Simulation summary

Formula, Case, Method, Remark, Result
amorphous 57.6Ta2O5-30.5HfO2-11.9Y2O3 (mol%), -, r2SCAN, a learned potential made the glass, static dielectric constant 17.690
amorphous Si89Al11 oxynitride with 35% N, -, r2SCAN+rVV10, a learned potential made the glass; this method failed its lab check; its conductivities tend to be low, Allen-Feldman thermal conductivity (100 K) 0.436 W/(m K); Allen-Feldman thermal conductivity (150 K) 0.662 W/(m K); Allen-Feldman thermal conductivity (200 K) 0.830 W/(m K); Allen-Feldman thermal conductivity (250 K) 0.956 W/(m K); Allen-Feldman thermal conductivity (400 K) 1.18 W/(m K); Allen-Feldman thermal conductivity (500 K) 1.26 W/(m K)
a-Hf0.78La0.22O0.868N0.682, -, r2SCAN+rVV10, a learned potential made the glass, harmonic heat capacity (100 K) 0.120 J/(g K); harmonic heat capacity (150 K) 0.169 J/(g K); harmonic heat capacity (200 K) 0.207 J/(g K); harmonic heat capacity (250 K) 0.235 J/(g K); harmonic heat capacity (300 K) 0.256 J/(g K); harmonic heat capacity (400 K) 0.282 J/(g K)
amorphous Ta54Mg37Hf9 oxide, -, r2SCAN+rVV10, a learned potential made the glass, density 7.000 g/cm³; Young's modulus 109.288 GPa; mean coordination of the cations 5.585; mean bond length 2.010 Å; formation energy -3.099 eV/atom
a-Ta28.57O71.43, "F at an interstitial site (F_{i}), site-averaged, EF at the VBM, chemical potential referenced to molecular F2", HSE06, this method failed its lab check; a learned potential made the glass, formation energy (charge 0) -0.63 eV; formation energy (charge -1) 0.34 eV
a-Zr18.18Al18.18O63.64, -, r2SCAN+rVV10, a learned potential made the glass, harmonic heat capacity (500 K) 0.681 J/(g K); harmonic heat capacity (600 K) 0.710 J/(g K)
amorphous Co77Ta15Cr8, -, r2SCAN, a learned potential made the glass; some cells are partly ordered, harmonic heat capacity (500 K) 0.316 J/(g K); harmonic heat capacity (600 K) 0.319 J/(g K)
amorphous 74.3HfO2-14.3Ta2O5-11.4ZrO2 (mol%), -, r2SCAN+rVV10, a learned potential made the glass; this method failed its lab check; its conductivities tend to be low, Allen-Feldman thermal conductivity (100 K) 0.402 W/(m K); Allen-Feldman thermal conductivity (150 K) 0.554 W/(m K); Allen-Feldman thermal conductivity (200 K) 0.671 W/(m K); Allen-Feldman thermal conductivity (250 K) 0.758 W/(m K); Allen-Feldman thermal conductivity (400 K) 0.902 W/(m K); Allen-Feldman thermal conductivity (500 K) 0.948 W/(m K)
amorphous 25.8Ga2O3-47.8SnO2-26.4ZnO (mol%), -, r2SCAN+rVV10, a learned potential made the glass; this method failed its lab check; its conductivities tend to be low, Allen-Feldman thermal conductivity (600 K) 0.940 W/(m K)
amorphous Ge47S32Se21, -, r2SCAN+rVV10, a learned potential made the glass, mean Born charge (Ge) 2.14 e; mean Born charge (S) -2.00 e; mean Born charge (Se) -1.80 e
amorphous Si82Ta18 oxynitride with 36% N, -, r2SCAN, a learned potential made the glass, formation energy -2.111 eV/atom
a-Si0.88Zr0.12O0.317N1.122, -, r2SCAN+rVV10, a learned potential made the glass, density 3.375 g/cm³; Young's modulus 207.725 GPa; mean coordination of the cations 4.256; mean bond length 1.805 Å; formation energy -1.504 eV/atom
amorphous 81ZrO2-19Al2O3 (mol%), -, r2SCAN+rVV10, a learned potential made the glass, density 4.89 g/cm³
a-Si0.64Ta0.27Ti0.09O1.5N0.423, -, a learned potential, -, density 3.957 g/cm³; number density 68.944 atoms/nm³; mean coordination of the cations 4.344
amorphous 60Al2O3-40La2O3 (mol%), -, r2SCAN+rVV10, a learned potential made the glass, harmonic heat capacity (500 K) 0.568 J/(g K); harmonic heat capacity (600 K) 0.590 J/(g K)
Fe83B12P5 metallic glass, -, r2SCAN, a learned potential made the glass, density 7.30 g/cm³